Simulation summary

According to r²SCAN-D4/SMD//B3LYP-D4 with no outer waters and a literature proton hydration energy, the aqueous equilibrium [WO2(O2)(OH)]⁻ ⇌ [WO3(O2)]²⁻ + H⁺ (ligand, in any protonation state: peroxide) (remark: the same calculation in ωB97M-V/SMD missed its lab check; the method's mean absolute error on like measurements is 4.0 log units) has an ionisation constant pKa at 25 °C of 11.3. According to PBE0-D3(BJ)/SMD//B3LYP-D4 with no outer waters and a literature proton hydration energy, [RuO<sub>4</sub>](aq) + H<sub>2</sub>O ⇌ [RuO<sub>4</sub>(OH)]⁻(aq) + H⁺(aq) (remark: the same calculation in ωB97M-V/SMD missed its lab check; the method's mean absolute error on like measurements is 4.1 log units) has an ionisation constant pKa at 25 °C of 24.0. At the r²SCAN-D4/SMD//B3LYP-D4 with 12 explicit outer waters level, H⁺ dissociation from C<sub>3</sub>H<sub>8</sub>NO<sub>2</sub>⁺ (the conjugate acid of C<sub>3</sub>H<sub>7</sub>NO<sub>2</sub>) in aqueous medium (ligand, in any protonation state: L-alaninate) (remark: the method's mean absolute error on like measurements is 2.0 log units) shows an ionisation constant pKa at 25 °C of 0.3. At the r²SCAN-D4/SMD//B3LYP-D4 with 12 explicit outer waters level, the loss of H⁺ from [SeO<sub>3</sub>(OH)]⁻ to give [SeO<sub>4</sub>]²⁻ in aqueous solution (remark: the same calculation in ωB97M-V/SMD missed its lab check; the method's mean absolute error on like measurements is 2.6 log units) shows an ionisation constant pKa at 25 °C of 2.1. At the r²SCAN-D4/SMD//B3LYP-D4 with 12 explicit outer waters level, [Ti(H<sub>2</sub>O)<sub>6</sub>]3+ = [Ti(OH)(H<sub>2</sub>O)<sub>5</sub>]2+ + H+ (aqueous) (remark: the same calculation in ωB97M-V/SMD missed its lab check; the method's mean absolute error on like measurements is 2.6 log units) shows an ionisation constant pKa at 25 °C of -0.9. According to r²SCAN-D4/SMD//B3LYP-D4 with 12 explicit outer waters, the aqueous equilibrium [TaF4(OH)(H2O)] ⇌ [TaF4(OH)2]⁻ + H⁺ (remark: the same calculation in ωB97M-V/SMD missed its lab check; the method's mean absolute error on like measurements is 2.6 log units) has an ionisation constant pKa at 25 °C of 1.0. According to ωB97M-V/SMD//B3LYP-D4 with 12 explicit outer waters, H⁺ release from NH<sub>2</sub>OH forming NH<sub>2</sub>O⁻ in aqueous medium (ligand, in any protonation state: hydroxylamine) (remark: the method's mean absolute error on like measurements is 1.1 log units) has an ionisation constant pKa at 25 °C of 11.8 and a ΔG°_rxn(25 °C) of 67.4 kJ/mol. At the r²SCAN-D4/SMD//B3LYP-D4 with 12 explicit outer waters level, the aqueous equilibrium HS2O3⁻ ⇌ S2O3²⁻ + H⁺ (ligand, in any protonation state: thiosulfate) (remark: the method's mean absolute error on like measurements is 2.0 log units; a structure keeps a stray imaginary mode) shows an ionisation constant pKa at 25 °C of 1.4. At the ωB97M-V/SMD//B3LYP-D4 with 12 explicit outer waters level, the loss of H⁺ from [WO<sub>2</sub>(C<sub>3</sub>H<sub>2</sub>O<sub>4</sub>)(OH)(H<sub>2</sub>O)]⁻ to give [WO<sub>2</sub>(C<sub>3</sub>H<sub>2</sub>O<sub>4</sub>)(OH)<sub>2</sub>]²⁻ in aqueous solution (ligand, in any protonation state: malonate) (remark: this method missed its lab check; the method's mean absolute error on like measurements is 1.6 log units) shows an ionisation constant pKa at 25 °C of 3.7 and a ΔG°_rxn(25 °C) of 21.2 kJ/mol. According to DLPNO-CCSD(T)/CBS//B3LYP-D4 plus ωB97M-V/SMD solvation with no outer waters and a literature proton hydration energy, the loss of H⁺ from [TeOF<sub>3</sub>(OH)<sub>2</sub>]⁻ to give [TeO<sub>2</sub>F<sub>3</sub>(OH)]²⁻ in aqueous solution (remark: the same calculation in ωB97M-V/SMD missed its lab check; the method's mean absolute error on like measurements is 4.4 log units) has an ionisation constant pKa at 25 °C of 10.4. According to ωB97M-V/SMD//B3LYP-D4 with 12 explicit outer waters, the aqueous deprotonation with ligand loss [Ga(C<sub>6</sub>H<sub>6</sub>O<sub>7</sub>)(H<sub>2</sub>O)<sub>4</sub>]⁺ → [Ga(C<sub>6</sub>H<sub>5</sub>O<sub>7</sub>)(H<sub>2</sub>O)<sub>3</sub>] + H<sub>2</sub>O + H⁺ (ligand, in any protonation state: citrate) (remark: this method missed its lab check; the method's mean absolute error on like measurements is 1.6 log units) has an ionisation constant pKa at 25 °C of 2.7 and a ΔG°_rxn(25 °C) of 15.4 kJ/mol. At the ωB97M-V/SMD//B3LYP-D4 with 12 explicit outer waters plus a DLPNO-CCSD(T) correction found without them level, H⁺ dissociation from C<sub>6</sub>H<sub>10</sub>N<sub>3</sub>O<sub>2</sub>⁺ (the conjugate acid of C<sub>6</sub>H<sub>9</sub>N<sub>3</sub>O<sub>2</sub>) in aqueous medium (ligand, in any protonation state: L-histidinate) (remark: the method's mean absolute error on like measurements is 1.0 log units) shows an ionisation constant pKa at 25 °C of 6.0. According to LC-ωPBE-D3(BJ)/SMD//B3LYP-D4 with no outer waters and a literature proton hydration energy, the acid ionization [Ti(C<sub>2</sub>O<sub>4</sub>)(OH)<sub>2</sub>(H<sub>2</sub>O)<sub>2</sub>](aq) ⇌ H⁺(aq) + [Ti(C<sub>2</sub>O<sub>4</sub>)(OH)<sub>3</sub>(H<sub>2</sub>O)]⁻(aq) (ligand, in any protonation state: oxalate) (remark: the same calculation in ωB97M-V/SMD missed its lab check; the method's mean absolute error on like measurements is 4.1 log units) has an ionisation constant pKa at 25 °C of 1.5. At the PBE0-D3(BJ)/SMD//B3LYP-D4 with 12 explicit outer waters level, the aqueous equilibrium [Cu(C3H3O4)(H2O)2] ⇌ [Cu(C3H2O4)(H2O)2]⁻ + H⁺ (ligand, in any protonation state: malonate) (remark: the same calculation in ωB97M-V/SMD missed its lab check; the method's mean absolute error on like measurements is 2.2 log units) shows an ionisation constant pKa at 25 °C of 1.9. According to ωB97M-V/SMD//B3LYP-D4 with no outer waters and a literature proton hydration energy, the aqueous equilibrium C3H4O4 ⇌ C3H3O4⁻ + H⁺ (ligand, in any protonation state: malonate) (remark: this method missed its lab check; the method's mean absolute error on like measurements is 3.0 log units) has an ionisation constant pKa at 25 °C of -0.2 and a ΔG°_rxn(25 °C) of -1.3 kJ/mol. According to PBE0-D3(BJ)/SMD//B3LYP-D4 with 12 explicit outer waters, the dissociation of [VOF<sub>2</sub>(OH)(H<sub>2</sub>O)<sub>2</sub>] into [VO<sub>2</sub>F<sub>2</sub>]⁻, H⁺ and 2 H<sub>2</sub>O in water (remark: the same calculation in ωB97M-V/SMD missed its lab check; the method's mean absolute error on like measurements is 2.2 log units; a species may have a lower form) has an ionisation constant pKa at 25 °C of -3.3. According to ωB97M-V/C-PCM//B3LYP-D4 with no outer waters and a literature proton hydration energy, the aqueous equilibrium [PtCl3(H2O)]⁻ ⇌ [PtCl3(OH)]²⁻ + H⁺ (remark: the same calculation in ωB97M-V/SMD missed its lab check) has an ionisation constant pKa at 25 °C of 8.1. According to ωB97M-V/SMD//B3LYP-D4 with 12 explicit outer waters, [Ga(H<sub>3</sub>SiO<sub>4</sub>)(H<sub>2</sub>O)<sub>5</sub>]2+ = [Ga(H<sub>3</sub>SiO<sub>4</sub>)(OH)(H<sub>2</sub>O)<sub>4</sub>]+ + H+ (aqueous) (ligand, in any protonation state: silicate) (remark: this method missed its lab check; the method's mean absolute error on like measurements is 1.6 log units) has an ionisation constant pKa at 25 °C of 3.7 and a ΔG°_rxn(25 °C) of 21.1 kJ/mol. At the LC-ωPBE-D3(BJ)/SMD//B3LYP-D4 with no outer waters and a literature proton hydration energy level, the acid ionization [SnCl<sub>2</sub>(OH)<sub>2</sub>(H<sub>2</sub>O)<sub>2</sub>](aq) ⇌ H⁺(aq) + [SnCl<sub>2</sub>(OH)<sub>3</sub>(H<sub>2</sub>O)]⁻(aq) (remark: the same calculation in ωB97M-V/SMD missed its lab check; the method's mean absolute error on like measurements is 4.1 log units) shows an ionisation constant pKa at 25 °C of 3.0. According to ωB97M-V/SMD//B3LYP-D4 with no outer waters and a literature proton hydration energy, [Ru(C<sub>3</sub>H<sub>3</sub>O<sub>4</sub>)(H<sub>2</sub>O)<sub>4</sub>]2+ = [Ru(C<sub>3</sub>H<sub>2</sub>O<sub>4</sub>)(H<sub>2</sub>O)<sub>4</sub>]+ + H+ (aqueous) (ligand, in any protonation state: malonate) (remark: this method missed its lab check; the method's mean absolute error on like measurements is 4.1 log units) has an ionisation constant pKa at 25 °C of -5.7 and a ΔG°_rxn(25 °C) of -32.3 kJ/mol. At the LC-ωPBE-D3(BJ)/SMD//B3LYP-D4 with no outer waters and a literature proton hydration energy level, H⁺ release from C<sub>6</sub>H<sub>6</sub>O<sub>3</sub> forming C<sub>6</sub>H<sub>5</sub>O<sub>3</sub>⁻ in aqueous medium (ligand, in any protonation state: maltolate) (remark: the same calculation in ωB97M-V/SMD missed its lab check; the method's mean absolute error on like measurements is 3.8 log units) shows an ionisation constant pKa at 25 °C of 16.2. At the r²SCAN-D4/SMD//B3LYP-D4 with 12 explicit outer waters level, the aqueous deprotonation with ligand loss [CdF(H<sub>2</sub>O)<sub>5</sub>]⁺ → [CdF(OH)(H<sub>2</sub>O)<sub>3</sub>] + H<sub>2</sub>O + H⁺ (remark: the same calculation in ωB97M-V/SMD missed its lab check; the method's mean absolute error on like measurements is 2.6 log units) shows an ionisation constant pKa at 25 °C of 8.9. At the r²SCAN-D4/SMD//B3LYP-D4 with no outer waters and a literature proton hydration energy level, the dissociation of [Co(C<sub>6</sub>H<sub>4</sub>O<sub>2</sub>)(H<sub>2</sub>O)<sub>4</sub>] into [Co(C<sub>6</sub>H<sub>4</sub>O<sub>2</sub>)(OH)(H<sub>2</sub>O)]⁻, H⁺ and 2 H<sub>2</sub>O in water (ligand, in any protonation state: catecholate) (remark: the same calculation in ωB97M-V/SMD missed its lab check; the method's mean absolute error on like measurements is 4.0 log units) shows an ionisation constant pKa at 25 °C of 10.4. At the ωB97M-V/SMD//B3LYP-D4 with 12 explicit outer waters level, the aqueous equilibrium [Ga(C6H5O2)(H2O)4]²⁺ ⇌ [Ga(C6H4O2)(H2O)4]⁺ + H⁺ (ligand, in any protonation state: catecholate) (remark: this method missed its lab check; the method's mean absolute error on like measurements is 1.6 log units) shows an ionisation constant pKa at 25 °C of -1.7 and a ΔG°_rxn(25 °C) of -9.6 kJ/mol.